formula; case; functional; remark; lattice thermal conductivity at 200 K [W/(m K)]; lattice thermal conductivity at 400 K [W/(m K)]; lattice thermal conductivity at 600 K [W/(m K)]
4H-silicon carbide; Sc_Si defect, 4H, Si(k) site, q = -1, defect concentration 1×10²⁰ cm⁻³, free-carrier scattering neglected, directionally averaged; HSE06 (partly with r²SCAN force constants) + T-matrix and Boltzmann transport; "the same calculation in r2SCAN missed its lab check on dopants that give free carriers; the defect's scattering is probably a little low; from a small supercell, whose images affect the defect strongly"; 382; 161; 108